Be13Ba in Fm-3c, #226 | r2SCAN meta-GGA | atomic volume: 11 A^3/atom
Sr2CaPd in Pnma | r2SCAN meta-GGA | atomic volume: 37 A^3/atom
ZrSc3O in P4/mmm, #123 | r2SCAN+rVV10 | atomic volume: 19 A^3/atom
TaLiTeO6 in R3, #146 | r2SCAN meta-GGA | atomic volume: 11 A^3/atom